First-principles data

According to RPA@r2SCAN, hexagonal zirconium telluride ZrTe (space group P6_3mc, hexagonal) has a ΔE (vs. P-6m2 phase) of 612.0 meV atom⁻¹.